{"formula": "tantalum hemicarbide (Ta2C)", "sg": "P-3m1, trigonal", "case": "O(i) migration, highest-D direction, (001) in-plane, exposed to H2O and H2 each at 1 bar, Henrian behavior and no compound precipitation assumed", "xc": "r2SCAN+rVV10 + harmonic transition-state theory on rescaled r2SCAN geometries and vibrations", "remark": "not checked against measurements; one saddle of the network is mostly a move of host atoms, with an assumed prefactor; beyond the dilute limit, so only a formal value", "log10 P (permeability in atoms/m/s, T = 100 °C)": -3.9, "log10 P (permeability in atoms/m/s, T = 400 °C)": 6.8, "log10 P (permeability in atoms/m/s, T = 800 °C)": 11.9}
{"formula": "ordered Hf0.5Zr0.5O2", "sg": "Pc, monoclinic", "case": "Ti–Al complex (Ti(Hf)–Al(Zr)), polar orthorhombic phase, Hf and Zr in alternate (001) planes, charge 0, spin 1/2, about C1 symmetry, nucleus: O with 1 Ti at 1.96 Å and 2 Zr at 2.03 to 2.28 Å, 2.7 Å from the atom with the most spin", "xc": "HSE06", "remark": "a lower, rearranged state exists", "site-projected net spin of p character (PAW sphere) [electrons]": 0.037}
{"formula": "amorphous phase of In-Ga-Zn-O with 1:3:6 cation stoichiometry", "case": "O atom (bonded to 1 In, 1 Ga and 1 Zn; 2.94 Å from the defect) at interstitial H (charge -1; as a hydroxyl; nearest metals Zn at 2.3 Å, Zn at 2.5 Å, Ga at 2.6 Å, Ga at 2.6 Å and Zn at 2.7 Å)", "xc": "LAK on r2SCAN geometries", "remark": "such values missed their lab check; a learned potential made the glass; it may ionize in a larger cell; metals trap two of the electrons, and in HSE06 such forms are almost never as stable as charge +1", "C_Q(¹⁷O) [MHz]": 5.29}
{"formula": "O2* → 2 O* on Me-amd-precovered Ru(10-15) (2.4 Me-amd nm⁻²)", "case": "1.69 nm² cell, Me-amd: N,N'-dimethylacetamidinate", "xc": "harmonic transition-state theory on rev-vdW-DF2", "remark": "this method missed its lab check on clean surfaces' barriers; any barrier to entering the layer is left out", "log10 of the reactive sticking probability at 300 °C, assuming no blocking by the layer": 0.0}
{"formula": "Si vacancy near the SiO2/4H-SiC(1-100) interface", "case": "1.9 Å into the 4H-SiC from interface 1, at a site bonded to 4 C, Fermi level at the VBM of 4H-SiC, against Si", "xc": "r²SCAN", "remark": "one site in one model; the defect moves or rebonds away from this site; a broken-symmetry spin state; not checked against measurements", "formation energy of the 0 charge state [eV]": 6.61}
{"formula": "a-SiO2 between two TiN(001) contacts (1.7 extra O/nm²)", "case": "O atom (bonded to 2 Si at 1.64 to 1.75 Å and 1 Ti at 2.18 Å; 3.3 Å from the defect's centre; 2.1 Å into the amorphous SiO2 from the electrode's outer plane) at F on O's site (2.0 Å into the amorphous SiO2 from the electrode's outer plane) in a stack", "xc": "LAK ΔSCF on r2SCAN geometries", "remark": "atoms' shifts narrowly missed their lab check; one small model of the interface; the oxide's binding energies are probably too high", "O 1s CEBE (zero at EF, scale calibrated to one measured line) [eV]": 532.80}
{"formula": "anatase titania", "sg": "I4_1/amd, tetragonal", "case": "substitutional N on the O site (N(O)), μ_tot(q = +4) = 1 μB, μ_tot(q = +3) = 2 μB, q = +4 in a metastable atomic configuration", "xc": "HSE06", "remark": "it has rearranged away from the named sites; one charge is never the lowest (negative U)", "generalized coordinate change ΔQ, charge states +4/+3 [amu^½ Å]": 5.72, "maximum ionic displacement between the +4 and +3 charge states [Å]": 0.90}
{"formula": "reaction Zr(CH3NCH2)(N(CH3)2)* → Zr(N(CH3)2)* + CH3NCH2* on Al-terminated D023-ZrAl3(110)", "xc": "optB88-vdW//rev-vdW-DF2", "remark": "this method puts whole depositions too far uphill", "reaction energy at infinite separation of the adsorbed species [eV]": 0.91}
{"formula": "ordered GeSe0.25S0.75", "sg": "P-1, triclinic", "case": "substitutional Bi on the Se site (Bi(Se)), alloy with an ordered atomic arrangement", "xc": "DD-RSH-CAM", "remark": "a charge may not be stable; this method missed its lab check on levels", "photoluminescence linewidth at room temperature for recombination of a conduction-band electron with the defect in charge state 0 [eV]": 0.28}
{"formula": "amorphous GaZnO_x (Ga/Zn = 1/2)", "case": "Zn atom (bonded to 4 O; 3.67 Å from the defect) at an O vacancy with one H 3.8 Å away (charge -1; as H on metal; the missing O was bonded to 2 Ga and 1 Zn; the metals nearest to the vacant site are Zn at 1.7 Å, Ga at 1.8 Å, Zn at 2.1 Å, Zn at 2.4 Å and Zn at 2.8 Å)", "xc": "HSE06 on r2SCAN geometries", "remark": "such values missed their lab check; a learned potential made the glass; metals trap two of the electrons, and in HSE06 such forms are almost never as stable as charge +1", "⁶⁷Zn quadrupolar coupling constant C_Q [MHz]": -22.2}
{"formula": "CH2OH on Cp-precovered Rh(211) (1.7 Cp/nm²)", "case": "slab cell with a surface area of 1.78 nm²", "xc": "RPBE//rev-vdW-DF2", "remark": "the same calculation in rev-vdW-DF2 missed its lab check on clean surfaces; the search may have missed a lower arrangement of the layer; the clean surface's cell may differ in width", "change in E_ads with respect to the pristine surface (positive = less strongly bound) [eV]": 0.16}
{"formula": "NH2 adsorbed on Mo(321) precovered with 6.3 I per nm²", "case": "1.11 nm² cell", "xc": "rev-vdW-DF2", "remark": "this method missed its lab check on clean surfaces", "ΔE_form (ref. NH3(g) and H2(g)) [eV]": -1.10, "change in E_ads with respect to the pristine surface (positive = less strongly bound) [eV]": 0.63}
{"formula": "gaseous GaMe(OiPr)", "case": "name: isopropoxo(methyl)gallium", "xc": "binary-encounter-Bethe (BEB) theory on Hartree-Fock orbitals with an ωB97M-V threshold", "remark": "this method missed its lab check", "total electron ionization (EI) cross-section maximum [Å²]": 15.4}
{"formula": "amorphous InZnO_x (In/Zn = 1/1)", "case": "Zn atom (bonded to 4 O at 1.96 to 2.04 Å), undefected host, quenched structure no. 6", "xc": "r2SCAN with semicore states", "remark": "such values missed their lab check; a learned potential made the glass", "⁶⁷Zn quadrupolar coupling constant C_Q [MHz]": 15.8}
{"formula": "interstitial F near the interface of amorphous HfO2 on amorphous InGaZn4O7", "case": "4.6 Å into the amorphous HfO2 from interface 1, bonded to 2 Hf at charge +1, bonded to 3 Hf at charge -1", "xc": "HSE06", "remark": "one site in one model; a metastable level; includes a wider rearrangement of the stack; involves a charge at which the stack's own anions bond to each other; its depth differs with its charge; this method missed its lab check", "E(+1/0) − EV, with EV of amorphous InGaZn4O7 [eV]": 1.63, "trap depth below the conduction band of amorphous InGaZn4O7, +1/0 transition [eV]": 0.84, "E(+1/0) − EV, with EV of amorphous HfO2 [eV]": 1.47, "trap depth below the conduction band of amorphous HfO2, +1/0 transition [eV]": 4.08}
{"formula": "ordered Sc0.125Al0.875N", "sg": "Cm, monoclinic", "case": "substitutional Nb on the Al site (Nb(Al)), atomically ordered alloy, substitution at the 2a Wyckoff site, 4 neighbouring N atoms, average site–N distance 1.91 Å", "xc": "DD-RSH-CAM", "spectral width of the emission at room temperature (h⁺ capture, initial q = +1) [eV]": 0.66}